DFT results

Calculations on the (Ca_Ga–Ca_Ga) defect complex in gallium nitride (charge -1, spin 1/2, about Cs symmetry, nucleus: Ga with 4 N at 1.93 to 1.95 Å, 4.66 Å from the atom with the most spin, mean of 2 alike) with PBEsol on HSE06 geometries yield a CQ(⁶⁹Ga) of -3.14 MHz and a ∫(ρ↑ − ρ↓) dV over the atom's Voronoi cell of 0.003 electrons.